With DFT (r2SCAN), we obtain for a Zn atom (bonded to 4 O; 3.67 Å from the defect) at an O vacancy holding two H (charge 0; as two H on metals; the missing O was bonded to 4 Zn; nearest metals Zn at 2.0 Å, Zn at 2.1 Å, Zn at 2.4 Å, Zn at 2.8 Å and Zn at 2.9 Å) in amorphous Ga-Zn oxide (Ga:Zn = 1:5) (remark: not checked against measurements; a learned potential made the glass; includes a lasting rearrangement of the glass; with the core hole its sign may differ) a Zn 1s XPS binding energy shift (initial-state approximation) referenced to the mean of all Zn sites in the defect-free film of -0.10 eV and an initial-state zinc 1s core-electron binding energy minus that of the same atom without the defect of -0.27 eV. With r2SCAN+rVV10, we obtain for a C atom (bonded to 3 H and C; one of 4 alike) of intact adsorbed Si(OEt)4 on clean monoclinic ZrO₂(-111) slab (coverage 0.75 per nm²) a bond distance R(C–H) of 1.09 Å, an interatomic distance between bonded C atoms of 1.51 Å and a height h above the top non-H atom of the adsorbate-free slab of 2.3 Å. With ωB97X-D3(BJ), we obtain for the saddle point for the gas-phase SiH₂I₂ + PH₃ → PH₂SiH₂I + HI protonolysis reaction (singlet path) an imaginary frequency ν‡ (absolute value) of 857 cm⁻¹, an I–P distance for the extra bond between the two reactants of 3.22 Å, an order of the additional iodine-phosphorus bond between the two reacting species from Mayer analysis of 0.22 and a net Hirshfeld charge on the first reactant moiety of -0.27 e. With DFT (r2SCAN), we obtain for the C_{Si}-Fᵢ associate in silicon (net spin 0 μB at charge +1 and 1 μB at charge 0) (remark: one charge is never the lowest (negative U); from an extrapolated curve; such barriers missed their lab check, and real ones can be far lower) a ΔEb for electron capture, q = +1 (classical, from potential energy curves along the configuration coordinate) of 0.00 eV and a classical barrier to hole trapping by the defect in charge state 0, from configuration-coordinate curves of 0.24 eV. With HISS, we obtain for the Si_{C}-Fᵢ associate in 4H-silicon carbide (on the quasi-cubic site of C, net spin 1 μB at charge +2 and 0 μB at charge +1, in a metastable form at charge +2) (remark: one charge is never the lowest (negative U); this method missed its lab check) a (2+/+) charge transition level above the VBM of 0.29 eV and a (2+/+) charge transition level below the CBM of 3.39 eV. With DFT (r2SCAN), we obtain for In at a Σ17(530)[001] STGB of bcc Mo (substituting for Mo 0.5 Å from the boundary plane, one solute atom per 0.87 nm²) (remark: this method missed its lab check) an E_seg relative to a substitutional site in bulk Mo (negative if bound) of -0.32 eV. Calculations on Ge (Fd-3m) with Zn on 1.56% of the Ge sites (6.8×10²⁰ cm⁻³) (periodic array of neutral dopants, at the undoped r2SCAN lattice, no spin-orbit coupling, conduction band edge taken at L) with DFT (r2SCAN) (remark: not checked against measurements) yield a depth of the Fermi level below the VBM (pristine host, same hole density, compensating jellium) of 0.491 eV. Calculations on the point defect Zr_{Ga} in gallium nitride (charge +1) with r2SCAN + T-matrix (remark: not checked against measurements; the defect's scattering is probably a little low; a charged defect's resonance can depend on the cell's size) yield a lowest resonant phonon-scattering frequency, sharp or broad, from the scattering phase shifts of 3.8 THz. With G0W0@ωB97X-D3(BJ)//ωB97X-D3(BJ), we obtain for gaseous Sn(iPr)(NMe2)2 (name: bis(dimethylamido)(isopropyl)tin) (remark: not checked against measurements) a vertical ionization energy from occupied level 25 (counted from the HOMO, degenerate levels as one) of 20.0 eV, a vertical ionization energy from occupied level 26 (counted from the HOMO, degenerate levels as one) of 22.3 eV, a vertical ionization energy from occupied level 27 (counted from the HOMO, degenerate levels as one) of 22.7 eV, a vertical ionization energy from occupied level 28 (counted from the HOMO, degenerate levels as one) of 24.5 eV and a vertical ionization energy from occupied level 29 (counted from the HOMO, degenerate levels as one) of 27.0 eV. With PBEsol on HSE06 geometries, we obtain for As on Ge's site next to a vacancy of Ge in rutile GeO2 (P42/mnm) (charge -2, spin 1/2, about C1 symmetry, nucleus: Ge with 6 O at 1.74 to 1.97 Å, 1.91 Å from the atom with the most spin) (remark: the isotropic part lacks core polarization) a ⁷³Ge isotropic HF parameter a of 11.8 MHz and a ⁷³Ge dipolar hyperfine constant T (A∥ = a_iso + 2T) of 0.22 MHz. With optB88-vdW//rev-vdW-DF2, we obtain for bond scission in CCHC* to give CHC* and a carbon adatom on Rh(111) with a pre-existing nitrogen adlayer of 6.0 atoms per nm² (1.01 nm² cell) (remark: the same calculation in rev-vdW-DF2 missed its lab check on clean surfaces' barriers; the layer has a lower arrangement that the search missed) a reaction barrier measured from the adsorbed reactant of 1.55 eV, a reverse reaction barrier with respect to separately adsorbed products of 0.77 eV and a coverage-induced shift of the transition-state energy from its clean-surface value, both relative to the gas phase of 1.31 eV. With RPBE, we obtain for a single Al adatom at an A step (with a square microfacet) of Ti(0001) (remark: the same calculation in r2SCAN+rVV10 missed its lab check on metal adatoms) an energy change on adsorbing a free atom at the step's foot (negative if bound) of -3.807 eV. Calculations on the Ta-F complex formed by replacing two Cu atoms with one Ta and one F in copper (#225) (108-site supercell, 2.01 Å apart, on lattice sites 2.53 Å apart, sharing 4 host neighbours) with PBEsol on rescaled r2SCAN geometries (remark: the same calculation in r2SCAN missed its lab check on indium's pairs in Cu and Ag; the interaction reaches far, so further shells and periodic images may matter) yield an E_bind (> 0 attractive, < 0 repulsive) of 0.580 eV. Calculations on a free-standing (100) slab of polar orthorhombic (Pca21) ZrO₂ with 6 cation layers (polar axis c, 1×2 cell, bare, doped with 1 Be for Zr and 1 O vacancy per 51 Å² cell, dopants in the second cation layer) with r2SCAN+rVV10 (remark: not checked against measurements) yield a solution energy per Be, taking up wurtzite BeO and giving off monoclinic ZrO₂ of 1.646 eV per Be and a doping-induced change in the vacuum level difference (dopant-side surface minus opposite surface) of 0.24 eV. With ωB97M-V//ωB97X-D3(BJ), we obtain for ReF₆ + CH₃OH → Re(CH₃O)F₅ + HF (gas-phase protonolysis) a ratio of the Eckart tunneling-corrected to the uncorrected rate constant for the highest TS at 100 °C of 1.1, a ratio of the Eckart tunneling-corrected to the uncorrected rate constant for the highest TS at 200 °C of 1.1, a ratio of the Eckart tunneling-corrected to the uncorrected rate constant for the highest TS at 300 °C of 1 and a ratio of the Eckart tunneling-corrected to the uncorrected rate constant for the highest TS at 400 °C of 1. With DD-r2SCAN, we obtain for P on Si's site next to S on O's site in alpha-quartz SiO2 (P3221) (in its lowest form at each charge) (remark: not checked against measurements) a (+/-) charge transition level above the VBM of 7.51 eV, a pressure coefficient of the (+1/-1) charge transition level with respect to the valence band edge of 93 meV/GPa and a d(EC − ET)/dp, +1/-1 level of 36 meV/GPa.